| Crystal | Space group | Case | Method | Remark | Result |
|---|---|---|---|---|---|
| SnZrBr$_{6}$(11-20) slab | R-3, #148 | 17.1 Å film | rMS-RPBEl | - | E$_{vac}$ − E$_{VBM}$ 6.57 eV |
| HfAuAl | P-6m2, #187 | neutral Al-on-Au antisite defect, 36-atom cell, from the pure elements | SCAN+rVV10 | doubtful: it includes the strain energy of another functional's geometry | energy of formation 0.90 eV |
| TaW$_{2}$Mo(1 1 0) slab | F-43m, #216 | 6.7 Å film | HISS+SOC | - | work function Φ 4.91 eV |
| LaAuZnAs$_{2}$(11-20) slab | P3m1, #156 | 6.5 Å film | HSE | doubtful: it includes the strain energy of another functional's geometry | surface energy σ 0.72 J/m² |
| Co$_{4}$Ga$_{3}$Ge(1 1 0) slab | P4/mmm, #123 | 10.0 Å film | r²SCAN | doubtful | surface energy σ 1.35 J/m² |
| Zr$_{4}$WZn$_{3}$(1 1 0) slab | P4/mmm, #123 | 4.7 Å film | HSEsol | doubtful: it includes the strain energy of another functional's geometry | surface energy σ 2.03 J/m² |
| CsO$_{3}$(0 1 0) slab | P2$_{1}$/c, #14 | 9.0 Å film | r²SCAN | doubtful: it includes the strain energy of another functional's geometry | surface energy σ 0.12 J/m² |
| PdAuSnSb | P3m1 | - | HSE | - | theoretical band gap 0.00 eV |
| TiVO$_{3}$ | R3c, #161 | - | GGA-PBEsol | not the ground state; doubtful | enthalpy of formation -2.71 eV/atom |
| CaRuC | P4/nmm, #129 | - | PET-MAD-S 1.6 (machine-learned potential) | - | elastic stiffness coefficient c$_{44}$ 16.49 GPa; Poisson's ratio (Voigt–Reuss–Hill average) 0.272 |
| Mg2Pt9Ag | P4/mmm | Sn substituting for Mg, 1 in 8 | r²SCAN | - | substitution energy 1.09 eV |
| LiSr$_{2}$Fe$_{2}$N$_{3}$ | C2/c, #15 | - | r²SCAN | - | highest spin moment of any atom 2.555 μ_B |
| CoPt$_{2}$ | I4$_{1}$/amd, #141 | - | r2SCAN+rVV10 | - | density of states within about 0.4 eV of the Fermi energy 0.797 states/eV per atom; spin polarization near the Fermi level -40.69 %; highest spin moment of any atom 2.283 μ_B |
| In$_{3}$GaSb$_{4}$ | P-4m2, #115 | neutral Sb interstitial, 32-atom cell, from the pure elements | PET-MAD-S 1.6 (machine-learned potential) | - | energy of formation 3.07 eV |
| Cd$_{4}$ZnS$_{3}$Se$_{2}$ | Cm, #8 | - | GGA-PBEsol | - | directionally averaged hole effective mass (harmonic mean) 0.232 m₀; shear modulus (VRH average) 18.86 GPa; E$_{VRH}$ 51.18 GPa; Poisson's ratio (Voigt–Reuss–Hill average) 0.357; isotropic aggregate V$_{P}$ 4.050 km s⁻¹ |
| MnAlSi | P4/nmm, #129 | - | TM | - | density of states within about 0.4 eV of the Fermi energy 0.406 states/eV per atom; spin polarization near the Fermi level -20.61 %; highest spin moment of any atom 1.923 μ_B |
| CaRh$_{2}$GeP(1 0 0) slab | I4mm, #107 | 4.0 Å film | r2SCAN+D3(BJ) | - | theoretical band gap 0.00 eV |
| MgFe$_{6}$Ge$_{4}$(10-11) slab | R-3m, #166 | 12.6 Å film | GGA-PBEsol | - | density of states within about 0.2 eV of the Fermi energy 0.832 states/eV per atom; spin polarization near the Fermi level -36.57 %; highest spin moment of any atom 2.099 μ_B |
| HfZr$_{3}$Ir$_{4}$Sn$_{4}$ | Pm, #6 | - | MS-PBEl | - | density of states within about 0.4 eV of the Fermi energy 0.482 states/eV per atom |
| Cu$_{3}$In$_{2}$(0001) slab | P-3m1, #164 | 10.8 Å film | DFT-LDA | doubtful: it includes the strain energy of another functional's geometry | surface energy σ 1.13 J/m² |
| TiNb$_{2}$Ru$_{4}$Al | R-3m, #166 | neutral Ru-on-Al antisite defect, 32-atom cell | optB88-vdW | - | density of states within about 0.4 eV of the Fermi energy 0.540 states/eV per atom |
| TaWGe(10-10) slab | P-62m, #189 | 6.1 Å film | HSE | - | work function Φ 4.72 eV |
| Hf3ZrFe4 | P4/mmm | - | GGA-PBEsol | - | unit-cell parameter a 3.103 Å; unit-cell edge length c 12.43 Å |
| Zr$_{2}$V$_{2}$CuAg$_{3}$Ga$_{8}$ | Fmm2, #42 | - | r²SCAN | - | magnetization M 0.24 μ_B/atom |